Calculated properties

Formula	Case	Method	Remark	Result
Cl in place of one Si atom 0.5 Å below the Si-terminated tetragonal MoSi2(112) surface	Cl relaxes off the site	BEEF-vdW on rescaled rev-vdW-DF2 geometries	the same calculation in rev-vdW-DF2 missed its lab check on pure metals	substitution energy (Cl taken from gaseous HCl minus ½ H2, Si returned to solid Si) -0.22 eV; segregation energy (from the like site 4.4 Å deep, negative if this site is favored) -4.25 eV
copper replacing one host atom in the outermost plane of the rhodium (110) surface	-	r2SCAN+rVV10 on rescaled rev-vdW-DF2 geometries	the same calculation in rev-vdW-DF2 missed its lab check on pure metals	substitution energy (Cu taken from solid Cu, Rh returned to solid Rh) -0.28 eV; segregation energy (from the like site 5.2 Å deep, negative if this site is favored) -0.54 eV
Ag in place of one Si atom in the top plane of the Si-terminated PtSi(011) surface	axes b < a < c	RPBE on rescaled rev-vdW-DF2 geometries	the same calculation in rev-vdW-DF2 missed its lab check on pure metals; run without spin, though it may be magnetic	substitution energy (Ag taken from solid Ag, Si returned to solid Si) 0.41 eV; segregation energy (from the like site 5.1 Å deep, negative if this site is favored) -0.80 eV
Si-terminated C54-TiSi2(111) surface with one Si atom at 3.1 Å depth replaced by Ge	axis convention a < b < c	BEEF-vdW on rescaled rev-vdW-DF2 geometries	the same calculation in rev-vdW-DF2 missed its lab check on pure metals; the clean surface is partly reconstructed	substitution energy (Ge taken from solid Ge, Si returned to solid Si) 0.40 eV; segregation energy (from the like site 4.4 Å deep, negative if this site is favored) -0.01 eV